Calculated properties

Crystal  Symmetry  Case  Method  Result
Li8Ag  I4/mmm  -  SCAN  near-Fermi-level density of states (DOS, window half-width ≈ 0.2 eV) 0.431 states/eV per atom
Ge2H6O2S  Cmcm  [010] axis strained by -2.25%, remaining dimensions unchanged  MS0  theoretical E_gap 3.58 eV